Simulation summary

According to r2SCAN, CuGa (C2/m, No. 12) has a Cu–Ga nearest-neighbor distance of 2.40 angstrom.
According to r2SCAN, Zr2CoIr3Si4 (P-4m2) has a Zr-site Vzz of 6.54 ×10²¹ V/m², an EFG asymmetry (Zr) of 0.07, a Zr quadrupolar coupling constant CQ (absolute value) of 27.8 MHz, a highest ν_NQR(Zr) of 8.34 MHz, a Co-site Vzz of -3.12 ×10²¹ V/m² and an EFG asymmetry (Co) of 0.00.